Calculated properties

SiH3(NiPr2) adsorbed on bare monoclinic HfO2(001), coverage 0.95 per nm², reacted: split into SiC6H16N (on Hf and O) and H (on Hf), 1 Si-H bond opened / rev-vdW-DF2//r²SCAN+rVV10 (remark: not checked against measurements; the surface is metastable, as it has a lower form; other products may be lower) / reaction energy for chemisorption from the gas, with reaction at the surface (negative = exothermic): -2.23 eV